{"compound": "monoclinic HfO2", "space_group": "P21/c", "system": "Si on Hf's site next to interstitial Cu, charge 0, spin 1/2, about C1 symmetry, nucleus: Cu with 5 O at 2.02 to 2.23 Å, 1 Si at 2.16 Å and 2 Hf at 2.71 to 2.81 Å, part of the defect and with the most spin", "method": "PBEsol on HSE06 geometries", "remark": "transition-metal guests' couplings missed their lab check; the orbital term is left out, and may be large", "⁶³Cu anisotropic hyperfine constant b (A∥ = a + 2b) [MHz]": 137}